Calculations on Ni$_{5}$PdIn$_{2}$ (space group I4/mmm) with SevenNet-l3i5 (machine-learned potential) yield a volume of 13.8 Å³/atom.
With MS1, we obtain for In$_{2}$GaBAs$_{4}$ (space group I$\bar{4}$2m) a volume of 22.9 Å³/atom.
Calculations on SiCl4 (space group I-43m) (at 1 GPa) with PBEsol+D3(BJ) yield a volume of 27.4 Å³/atom.
With GFN1-xTB (tight binding), we obtain for SiSn (space group P3m1) a volume of 27.5 Å³/atom.